| Compound | System | Theory | Remark | Result |
|---|---|---|---|---|
| clean TiN(100) surface | surface Ti atom (bonded to 5 N, and to Si of the adsorbate; level with the adsorbate-free surface's top heavy atom) beside the adsorbed product of the step SiMe2(NMe2)2 → SiMe2(NMe2)* + NMe2*, θ = 0.86 nm⁻² | PBEsol ΔSCF on r²SCAN+rVV10 geometries | its lab check passed, but had no case like this; its calibration, in a metal, may not carry over; the product may have lower forms | Ti 2p3/2 XPS peak position on a Fermi-referenced binding-energy scale calibrated with one measured line 454.71 eV |
| pristine (001) facet of C54-type TiSi<sub>2</sub> | surface Ti atom (bonded to 8 Si, and to 5 C of the adsorbate; 0.5 Å above the adsorbate-free surface's top heavy atom) beside reacted Pt(MeCp)Me3 (split into C3H9Pt (on Si and Ti) and C6H7 (on Ti)), θ = 0.64 nm⁻² | PBEsol ΔSCF on r²SCAN+rVV10 geometries | its lab check passed, but had no case like this; the thin slab distorts; the surface is metastable, as it has a lower form; its calibration, in a metal, may not carry over; other products may be lower | Ti 2p3/2 XPS peak position on a Fermi-referenced binding-energy scale calibrated with one measured line 454.24 eV |
| metal-insulator-metal stack of monoclinic (010) HfO<sub>2</sub> with (001) TiN electrodes and an additional oxygen dose of 3.7 × 10¹⁴ atoms/cm² | Ti atom (bonded to 5 N at 2.00 to 2.12 Å and 1 O at 2.18 Å; bonded to the added O; 2.1 Å into the electrode from the electrode's outer plane) at O on N's site (4.2 Å into the electrode from the electrode's outer plane) in a stack | LAK ΔSCF on r²SCAN geometries | atoms' shifts narrowly missed their lab check; one small model of the interface | Fermi-level-referenced Ti 2p3/2 binding energy (calibrated with one measured line) 455.00 eV; Ti 2p XPS chemical shift from the mean line of the electrode interior in the defect-free stack 0.17 eV |
| metal-insulator-metal stack of monoclinic (010) ZrO<sub>2</sub> with (001) TiN electrodes and an additional oxygen dose of 5.5 × 10¹⁴ atoms/cm² | Ti atom (bonded to 1 O at 1.85 Å and 5 N at 2.11 to 2.34 Å; 2.0 Å from the defect's centre; in the electrode's outer plane) at an O vacancy (2.0 Å into the monoclinic ZrO2(010) from the electrode's outer plane) in a stack | r²SCAN ΔSCF | atoms' shifts narrowly missed their lab check; one small model of the interface; includes a wider rearrangement of the stack; atoms move off their sites; the defect has rebonded away from its first site | Fermi-level-referenced Ti 2p3/2 binding energy (calibrated with one measured line) 456.07 eV; Ti 2p XPS chemical shift from the mean line of the electrode interior in the defect-free stack 1.03 eV |